Simulation summary

Q: What does DFT-HSE06 give for niobium replacing tin (Nb_Sn) in SnSi3CGe3 (#8) (site fraction 1/4) (remark: doubtful: a missing or small moment may come from starting with too little spin, or none)?
A: The total spin magnetic moment of the cell is 0.000 Bohr magnetons and the largest atomic spin magnetic moment is 0.001 Bohr magnetons.